Simulation summary

## spinel Cu$_2$GeO$_4$
r2SCAN results
mass per unit volume: 5.79 g/cc
energy above the convex hull of competing phases: 42 meV atom⁻¹
atomization energy per atom: 4.47 eV/atom